Computed values

Calculations on Be3Zn3Si5GeAs12 (P1) with DFT (PBEsol) yield a direction-averaged hole mass m_h (harmonic mean) of 0.201 m0 and a mixing enthalpy with respect to C2 BeZnSi2As4 and C2 BeZnGe2As4 of -0.189 meV atom⁻¹.
Calculations on a vanadium atom occupying a Fe lattice site in a sheet of Fe2NiTe2 (1 in 8) with DFT (r2SCAN) (remark: doubtful) yield a density of states N(E) averaged over approximately E_F ± 0.4 eV of 0.563 states/eV per atom, a spin polarization around the Fermi energy of -36.93 %, a total magnetic moment per cell of 22.76 μB and a maximum local spin moment of 3.148 μB.
Calculations on a Br atom occupying a S lattice site (Br(S)) (site 5 of 8) in TaNb2WS8 (#160) (1 in 24) with HSE06+D3(BJ) yield a density of states N(E) averaged over approximately E_F ± 0.4 eV of 0.411 states/eV per atom.
Calculations on HgZnSn2Sb4 (I-4) with PET-OMat-S (machine-learned potential) yield a ΔE_f of 0.0 eV per atom.
Calculations on a neutral Au antisite on the Ga site (Au(Ga)) (4-fold site) in CaAuZnGa2 (#44) (25-atom cell, from the pure elements) with DFT (PBEsol) yield a formation energy E_f of 0.1 eV.
With r²SCAN+D3(BJ)-ATM, we obtain for a Ge atom occupying an As lattice site (Ge(As)) (site 2 of 2) in In3N2As (#156) (1 in 6) (remark: doubtful: it includes the strain energy of another functional's geometry) a substitutional energy of 0.8 eV.
Calculations on Mg3Sc4Ru (P4/mmm) with DFT (r2SCAN) yield a density of states N(E) averaged over approximately E_F ± 0.4 eV of 0.731 states/eV per atom.
Calculations on the (100) surface of LaHfNbN3 (P21/m) (5.6 Å film) with DFT (r2SCAN) yield a ⟨d_NN⟩ of 2.151 angstrom, an extent of the slab's atomic coordinates along the surface normal of 4.081 angstrom and a shortest interatomic contact of 2.044 angstrom.
Calculations on a (11-20) slab of Mg2CdHgTe4 (#156) (6.9 Å film) with DFT (r2SCAN) yield a calculated E_g of 2.2 eV.
Calculations on a (010) slab of Ba5ZnIn2 (#55) (14.1 Å film) with DFT (PBEsol) yield an E_surf of 0.4 J/m².
With r²SCAN+rVV10, we obtain for the (111) surface of Sc2CrH6 (Fm-3m) (15.0 Å film) (remark: doubtful: it includes the strain energy of another functional's geometry) an E_surf of 1.2 J/m².
Calculations on a (010) slab of PbCd3Se2Te2 (#38) (15.1 Å film) with HSEsol yield a calculated smallest direct gap of 2.148 eV.